DFT results

* La4Ge2Te (space group I-42d): r2SCAN number of 5d electrons per lanthanum atom in filled states 2.1, DOS-weighted average of E − E_F over occupied La 5d states -2.05 eV, number of 4f electrons per lanthanum atom in filled states 0.1, DOS-weighted average of E − E_F over occupied La 4f states -1.48 eV, number of 4s electrons per germanium atom in filled states 1.4, DOS-weighted average of E − E_F over occupied Ge 4s states -7.83 eV
* Ca2SnN2 (space group Cmce): r2SCAN Im ε_inter at ħω = 0.5 eV 6.8, Im ε_inter at ħω = 0.75 eV 2.0, Im ε_inter at ħω = 1 eV 0.81, Im ε_inter at ħω = 1.25 eV 0.72, Im ε_inter at ħω = 1.5 eV 1.3, Im ε_inter at ħω = 2 eV 1.5